Calculated properties

K2Sn2O3 in I213, holes by HSE06 with spin–orbit coupling => S at carrier concentration 1e+18 cm⁻³ and T = 600 K 411 μV/K, S at carrier concentration 1e+19 cm⁻³ and T = 600 K 221 μV/K, S at carrier concentration 1e+20 cm⁻³ and T = 600 K 78 μV/K
AmOBr in P4/nmm, no. 129 by r2SCAN+rVV10 (remark: may be too low, without LO-TO splitting) => frequency of the highest phonon mode 498 cm-1
ordered CuIn₀.₅Al₀.₅Te₂ in I4̄, no. 82, negative charge carriers (e⁻) by r2SCAN with spin–orbit coupling (remark: The undoped crystal's own electrons and holes change the coefficient by 10 μV/K or more up to 10¹⁸ per cm³ at 900 K, and the second set's often at heavier doping and lower temperature too. Those values hang on the gap, and on giving electrons and holes the same relaxation time. r2SCAN usually makes a gap too narrow. HSE06 gives these bands a gap of 1.34 eV) => S at carrier concentration 1e+18 cm⁻³ and T = 300 K -372 μV/K, S at carrier concentration 1e+19 cm⁻³ and T = 300 K -199 μV/K, S at carrier concentration 1e+20 cm⁻³ and T = 300 K -83 μV/K, S at carrier concentration 1e+21 cm⁻³ and T = 300 K -33 μV/K
CaB₅O₇F₃ in Cmc2₁, no. 36, negative charge carriers (e⁻) by HSE06 with spin–orbit coupling => S at carrier concentration 1e+18 cm⁻³ and T = 600 K -521 μV/K, S at carrier concentration 1e+19 cm⁻³ and T = 600 K -324 μV/K, S at carrier concentration 1e+20 cm⁻³ and T = 600 K -144 μV/K